{"compound": "GaTlTe2", "space_group": "I4/mcm, No. 140", "system": "temperature: 300", "method": "PBEsol", "κ_lat,c (300 K, BTE, PBEsol) [W/m·K]": 1.04, "experimental value": "thermal conductivity 0.5 W/(m K) (TlSe type)"}
{"compound": "DyKSe4", "space_group": "P4/nbm, No. 125", "method": "r2SCAN+rVV10", "remark": "4f moments left out", "magnetic moment [Bohr magnetons per atom]": 0.00}
{"compound": "Ni3B", "space_group": "Pnma, No. 62", "method": "r²SCAN", "spin polarization of the current (negative for minority spin) [%]": 0.00, "smallest principal plasma frequency [eV]": 2.83, "ω_p (maximum over directions) [eV]": 3.88, "ρλ product [10⁻¹⁶ Ω m²]": 10.7, "resistivity × electron MFP, best axis [10⁻¹⁶ Ω m²]": 8.7, "resistivity scaling figure of merit ρ_0 × λ (worst axis) [10⁻¹⁶ Ω m²]": 16.1}
{"compound": "Co2B", "space_group": "I4/mcm", "method": "r²SCAN", "G [GPa]": 134, "modulus of elasticity in tension [GPa]": 346}
{"compound": "Bi8Pd3Co", "space_group": "P2/m, No. 10", "method": "r2SCAN+rVV10", "formation energy from the elements [eV per atom]": -0.11}
{"compound": "ZnBaS2", "space_group": "Pnma, No. 62", "method": "AMSET without the carriers' screening of phonons (r2SCAN's bands fitted to HSE06's, with spin-orbit coupling)", "relative contribution of polar optical phonons to hole scattering in the pure crystal at 600 K [%]": 97, "p-type power factor anisotropy at 600 K (AMSET, best-axis peak over worst-axis value at the same doping)": 22.7, "maximum p-type power factor along the best axis at 600 K from AMSET [μW/(cm K²)]": 8.2, "electrical conductivity σ computed with AMSET for 10¹⁹ cm⁻³ hole doping at 600 K [S/cm]": 6, "μ_h (p = 10¹⁹ cm⁻³, 600 K, AMSET) [cm² V⁻¹ s⁻¹]": 4}
{"compound": "SnMg3O", "space_group": "Pm-3m, No. 221", "system": "(211) surface plane", "method": "r²SCAN", "surface energy σ [J/m^2]": 0.76}
{"compound": "SnCdGeAsP", "space_group": "P1, No. 1", "method": "r²SCAN", "formation energy from the elements [eV per atom]": -0.05}